DFT results

formula & space group & case & theory & remark & formation energy [eV] \\
\hline
SnPtS$_{4}$ & Imma & neutral tin on the platinum site (SnPt), 24-atom cell, from the pure elements & PBEsol & - & -0.09 \\
HfZr2N3 & P-3m1 & neutral N interstitial, 24-atom cell, from the pure elements & PET-OMat-S (machine-learned potential) & - & 2.95 \\
ordered Sn$_{0.125}$Ge$_{0.875}$ & P3m1 & neutral tin vacancy defect (VSn), 32-atom cell, Sn-rich & PBEsol & doubtful & 1.74 \\
Sn3GeSi2N8 & Pm & neutral N vacancy (site 3 of 8), 28-atom cell, from the pure elements & PBE+D3 & doubtful: it includes the strain energy of another functional's geometry & 1.89 \\
ordered Ge$_{1.5}$Si$_{1.5}$N$_{4}$ & Pm & neutral germanium vacancy defect (VGe) (site 3 of 3), 28-atom cell, from the pure elements & PET-OMat-S+D3(BJ) (machine-learned potential) & - & 9.01 \\
Hf4Zr2C3N3 & Cm & neutral N vacancy (site 3 of 3), 24-atom cell, from the pure elements & LDA & doubtful: it includes the strain energy of another functional's geometry & 4.35 \\
In$_{3}$Ga$_{2}$P$_{4}$As & Cm & neutral gallium vacancy defect (VGa) (next to 4 P), 30-atom cell, from the pure elements & PBEsol & doubtful & 4.07 \\
Rb2SnF6 & P-3 & neutral Rb vacancy, 27-atom cell, from the pure elements & SevenNet-0 (machine-learned potential) & - & 5.31 \\
MoSSe & P3m1 & neutral selenium vacancy defect (VSe) (site 3 of 4), 36-atom cell, from the pure elements & MACE-MPA-0+D3(BJ) (machine-learned potential) & - & 2.68 \\
ordered Hf$_{0.5}$Ti$_{0.5}$Si$_{2}$ & P-1 & neutral interstitial oxygen (O$_\text{i}$), 36-atom cell, from the pure elements & r²SCAN & doubtful: it includes the strain energy of another functional's geometry & -0.87 \\
HfTiN & Cmmm & neutral nitrogen vacancy defect (VN) (next to 4 Hf and 2 Ti), 24-atom cell, from the pure elements & PBE & - & 4.08 \\
YCBr & C2/m & neutral carbon interstitial (C$_\text{i}$), 24-atom cell, from the pure elements & PET-OMat-S (machine-learned potential) & doubtful: it includes the strain energy of another functional's geometry & 2.37 \\
iridium monosilicide & P2$_{1}$3 & neutral iridium vacancy defect (VIr), 32-atom cell, Ir-rich & LAK & doubtful: it includes the strain energy of another functional's geometry & 1.22 \\
niobium gallium carbide MAX phase & - & neutral gallium interstitial (Ga$_\text{i}$), 32-atom cell, from the pure elements & r²SCAN & doubtful & 1.22 \\
ordered Mg$_{0.5}$Zn$_{0.5}$O & P-4m2 & neutral magnesium vacancy defect (VMg), 32-atom cell, from the pure elements & PBEsol & - & 8.38 \\
CrSi & P213 & neutral Cr vacancy, 32-atom cell, Cr-rich & PBEsol & - & 1.74 \\